First-principles data

Ti-doped polar orthorhombic Hf0.5Zr0.5O2 (Pca2₁) with Ti on 6.25% of cation sites, (111) film at +2% biaxial strain, one quasi-random Hf15Zr15Ti2O64 cell, uniform polarization reversal with oxygen crossing the cation planes, through Pbcm by HSE06 on r²SCAN+rVV10 geometries → theoretical band gap (at the transition state) 4.62 eV